EuCaRb2Sb2 [P-4m2] | r2SCAN+rVV10 | mean Rb on-site force constant: 18 N/m | mean Ca on-site force constant: 62 N/m | mean Eu on-site force constant: 79 N/m | mean Sb on-site force constant: 64 N/m
RhMgSr2O6 [I4/m] | r2SCAN | mean Sr on-site force constant: 89 N/m | mean Mg on-site force constant: 170 N/m | mean Rh on-site force constant: 638 N/m | mean O on-site force constant: 179 N/m
CaSnIrO6 [P-31c] | r2SCAN | mean Ca on-site force constant: 99 N/m | mean Sn on-site force constant: 385 N/m | mean Ir on-site force constant: 753 N/m | mean O on-site force constant: 219 N/m
Cu4Zr3Si6 [I4/mmm] | r2SCAN | mean Zr on-site force constant: 185 N/m | mean Cu on-site force constant: 131 N/m | mean Si on-site force constant: 163 N/m
ZnInGaSe2S2 [C2] | r2SCAN | mean Zn on-site force constant: 99 N/m | mean In on-site force constant: 151 N/m | mean Ga on-site force constant: 172 N/m | mean Se on-site force constant: 132 N/m | mean S on-site force constant: 138 N/m
C10H16N2O8 [P-1] | r2SCAN+rVV10 | mean C on-site force constant: 831 N/m | mean H on-site force constant: 230 N/m | mean O on-site force constant: 443 N/m | mean N on-site force constant: 972 N/m
hocartite (SnFeAg2S4) | r2SCAN | mean Ag on-site force constant: 47 N/m | mean Fe on-site force constant: 124 N/m | mean Sn on-site force constant: 199 N/m | mean S on-site force constant: 124 N/m
V2P [Pnma] | r2SCAN | mean V on-site force constant: 198 N/m | mean P on-site force constant: 251 N/m
SrBaGe [Pnma] | r2SCAN | mean Ba on-site force constant: 39 N/m | mean Sr on-site force constant: 59 N/m | mean Ge on-site force constant: 52 N/m
YF3 [P-3c1] | r2SCAN | mean Y on-site force constant: 219 N/m | mean F on-site force constant: 117 N/m
FeBr3 [R-3] | r2SCAN+U+rVV10 | mean Fe on-site force constant: 115 N/m | mean Br on-site force constant: 74 N/m
InAgSbSe4 [Imma] | r2SCAN+rVV10 | mean Ag on-site force constant: 56 N/m | mean In on-site force constant: 96 N/m | mean Sb on-site force constant: 109 N/m | mean Se on-site force constant: 93 N/m
PtNi2S6 [C2/m] | r2SCAN+rVV10 | mean Ni on-site force constant: 269 N/m | mean Pt on-site force constant: 359 N/m | mean S on-site force constant: 158 N/m
α-Pd3Mg [I4/mmm] | r2SCAN | mean Mg on-site force constant: 83 N/m | mean Pd on-site force constant: 120 N/m
CaAl2Si2O8 [P-3c1] | r2SCAN | mean Ca on-site force constant: 104 N/m | mean Al on-site force constant: 472 N/m | mean Si on-site force constant: 773 N/m | mean O on-site force constant: 345 N/m
Rb2NaFeF6 [Fm-3m] | r2SCAN+U | mean Rb on-site force constant: 43 N/m | mean Na on-site force constant: 66 N/m | mean Fe on-site force constant: 344 N/m | mean F on-site force constant: 94 N/m